We ran PBE on the (100) surface of tetragonal SrHfO3 in I4/mcm (11.6 Å film) and found that its ionization potential (IP) is 5.95 eV.
We ran HSE06@PBE on the (110) chalcopyrite silver gallium sulfide surface in No. 122 (6.0 Å thick) and found that its ionization potential (IP) is 6.79 eV.
When the (110) surface of CsKS in F-43m (8.2 Å film) is calculated with r²SCAN, the ionization potential (IP) is 3.35 eV.
When the (11-20) CuPt-ordered In0.5Ga0.5Sb surface in No. 160 (4.5 Å thick) is calculated with HSEsol, the ionization potential (IP) is 5.31 eV.
When the (001) ordered Ge0.4Si0.6 surface in No. 12 (film thickness: 5.4 Å, termination: H) is calculated with PBE, the ionization potential (IP) is 5.27 eV.
We ran HSE06@PBE on a (100)-oriented film of magnesium metasilicate (MgSiO3) (with a thickness of about 10 Å, orientation given in the ordered crystal's own axes) and found that its ionization potential (IP) is 7.89 eV.
When the (010) surface of Zn4S3Se in Cm (7.8 Å film) is calculated with PBE, the ionization potential (IP) is 6.00 eV.
When a two-dimensional crystal of NbSe2Br2 in No. 2 (number of layers: 2) is calculated with HSE06, the ionization potential (IP) is 5.76 eV.